* SnCl4 on unpassivated TiN(100), adsorbed without dissociation, 0.86/nm²: rev-vdW-DF2 length of the shortest adsorbate-to-surface Cl-Ti bond 2.52 angstrom
* WCl5 adsorbed on bare anatase TiO2(101), coverage 0.86 per nm², intact: r2SCAN+rVV10 length of the shortest adsorbate-to-surface Cl-Ti bond 2.54 angstrom, length of the shortest adsorbate-to-surface W-O bond 1.83 angstrom, largest W-Cl bond length change upon adsorption 0.286 angstrom